Calculated properties

r2SCAN with HSE06 band edges predicts that S-site F (F$_{\mathrm{S}}$) in Na$_3$AsS$_3$ (P2$_1$3, no. 198) (in the growth environment that most promotes this defect) has a formation energy with Fermi level at valence band top (charge +1) of -0.05 eV, a formation energy with Fermi level at valence band top (charge 0) of 1.34 eV and a formation energy with Fermi level at valence band top (charge -1) of 3.64 eV.